{"formula": "YAu4Ag2", "sg": "I4/mmm", "xc": "MS2", "formation energy from the elements [eV per atom]": -0.39}
{"formula": "tetragonal YZr2N3", "sg": "I4/mmm, No. 139", "xc": "AM05", "remark": "doubtful: it includes the strain energy of another functional's geometry", "formation energy from the elements [eV per atom]": -2.04}
{"formula": "Ga3In3As4Sb2", "sg": "P3m1", "xc": "DFT (LDA)", "remark": "doubtful: it includes the strain energy of another functional's geometry", "formation energy from the elements [eV per atom]": -0.14}
{"formula": "rhombohedral Ta2Si5C7", "sg": "R3m, No. 160", "xc": "DFT (PBEsol)", "formation energy from the elements [eV per atom]": -0.04}
{"formula": "SrCaZr3O8", "sg": "Cm", "xc": "hybrid DFT (HSE06)", "formation energy from the elements [eV per atom]": -3.42}
{"formula": "ZrV2N", "sg": "Cmmm", "xc": "hybrid DFT (HSE06)", "remark": "doubtful: it includes the strain energy of another functional's geometry", "formation energy from the elements [eV per atom]": -0.85}
{"formula": "trigonal NaMgYI6", "sg": "P312, No. 149", "xc": "SevenNet-l3i5+D3(BJ) (machine-learned potential)", "formation energy from the elements [eV per atom]": -1.54}
{"formula": "tetragonal Fe3Pt12Al", "sg": "P4/mmm, No. 123", "xc": "optB88-vdW", "remark": "not the ground state; doubtful: it includes the strain energy of another functional's geometry", "formation energy from the elements [eV per atom]": -0.28}
{"formula": "orthorhombic CuAgF2", "sg": "Pmma, No. 51", "xc": "SevenNet-0 (machine-learned potential)", "remark": "doubtful: it relaxed to a cell whose proportions differ from the given one's by over 8%", "formation energy from the elements [eV per atom]": -0.86}
{"formula": "tetragonal AgAuZnSiS4", "sg": "I-4, No. 82", "xc": "DFT (PBEsol)", "formation energy from the elements [eV per atom]": -0.41}
{"formula": "Li2AgF3", "sg": "P-3m1", "xc": "PET-MAD-S 1.6+D3(BJ) (machine-learned potential)", "formation energy from the elements [eV per atom]": -2.53}
{"formula": "Zn2SnSiSb4", "sg": "I-4", "xc": "PET-OMAD-S (machine-learned potential)", "formation energy from the elements [eV per atom]": 0.02}
{"formula": "SrAsP2", "sg": "P-1", "xc": "DFT (LDA)", "remark": "doubtful: it includes the strain energy of another functional's geometry", "formation energy from the elements [eV per atom]": -0.64}
{"formula": "tetragonal WSbBi", "sg": "I4/mmm, No. 139", "xc": "rev-vdW-DF2", "formation energy from the elements [eV per atom]": 0.21}
{"formula": "trigonal TiSn4C5", "sg": "P3m1, No. 156", "xc": "PET-OMat-S (machine-learned potential)", "formation energy from the elements [eV per atom]": 0.59}
{"formula": "MgCa", "sg": "Pm-3m", "xc": "MACE-MPA-0 (machine-learned potential)", "formation energy from the elements [eV per atom]": -0.08}
{"formula": "TaMnPd6", "sg": "P4/mmm", "xc": "hybrid DFT (HSE06)", "formation energy from the elements [eV per atom]": -0.65}
{"formula": "trigonal Mn6O", "sg": "P-31m, No. 162", "xc": "SCAN", "remark": "doubtful: it includes the strain energy of another functional's geometry", "formation energy from the elements [eV per atom]": 0.10}
{"formula": "AlTi2NbN4", "sg": "R3m", "xc": "SevenNet-0 (machine-learned potential)", "formation energy from the elements [eV per atom]": -1.42}
{"formula": "monoclinic InSeO3Cl", "sg": "P21/m, No. 11", "xc": "SevenNet-0 (machine-learned potential)", "formation energy from the elements [eV per atom]": -1.13}
{"formula": "ZrV2CrC4", "sg": "R3m", "xc": "DFT (r2SCAN)", "formation energy from the elements [eV per atom]": -0.45}
{"formula": "orthorhombic Sc6Ru3Au2", "sg": "Immm, No. 71", "xc": "r2SCAN+SOC", "formation energy from the elements [eV per atom]": -0.65}
{"formula": "tetragonal Ba2ZrPbO6", "sg": "P4/mmm, No. 123", "xc": "DFT (LDA)", "remark": "doubtful: it includes the strain energy of another functional's geometry", "formation energy from the elements [eV per atom]": -2.85}
{"formula": "orthorhombic CaCe3Se4", "sg": "Cmmm, No. 65", "xc": "hybrid DFT (HSE06)", "remark": "doubtful: the reference from which the result counts may be unsound", "formation energy from the elements [eV per atom]": -2.41}